Computed values

r2SCAN+rVV10 run on PdB2S4O16 (P-1) finished: elastic stiffness constant C45 = -3.4 GPa, elastic stiffness constant C46 = 13.4 GPa, elastic stiffness constant C56 = -3.1 GPa
DFT (r2SCAN) run on Mg₂HfAl₅ (I4/mmm, no. 139) finished: elastic stiffness constant C11 = 158 GPa, elastic stiffness constant C12 = 50.5 GPa, elastic stiffness constant C13 = 50.1 GPa, elastic stiffness constant C33 = 140 GPa, elastic stiffness constant C44 = 32.2 GPa, elastic stiffness constant C66 = 86.4 GPa